Computed values

With DFT-PBEsol, we obtain for a (11-20)-oriented surface of CuPt-ordered Al0.5Ga0.5As in No. 160 (film thickness 4.0 Å) a surface energy of 0.62 J/m2.
With DFT (LDA), we obtain for the (11-20) surface of SrCaBr4 in R-3m (7.8 Å film) a surface energy of 0.40 J/m2.
Calculations on a (10-10)-oriented surface of NbSiC2 in No. 186 (film thickness 8.2 Å) with DFT-PBEsol (remark: doubtful: it includes the strain energy of another functional's geometry) yield a surface energy of 1.81 J/m2.
With PET-OMAD-S (machine-learned potential), we obtain for a (100)-oriented surface of GeSc2Te4 in No. 119 (film thickness 8.9 Å) a surface energy of 0.34 J/m2.